Simulation summary

We ran rVV10 on monoclinic GePS$_3$ (space group #7) (on the lattice of SnPS3) and found that its average electron effective mass is 0.71 m_e.